DFT results

Q: What does LAK on r2SCAN geometries give for an In atom (neighbours O at 2.08, 2.08, 2.18, 2.18 and 2.25 Å; nearest metal Zn at 2.96 Å; 3.48 Å from the defect) at an O vacancy (charge +2; the missing O was bonded to 2 In and 1 Ga; nearest metals In at 2.5 Å, In at 2.6 Å, Ga at 2.6 Å, Ga at 3.2 Å and Zn at 3.2 Å) in a-InGaZnO4 model prepared by cooling at 3 K/ps (remark: such values missed their lab check, which had only other elements; a learned potential made the glass)?
A: The C_Q (e²qQ/h) of ¹¹⁵In is -307 MHz and the EFG tensor asymmetry is 0.86.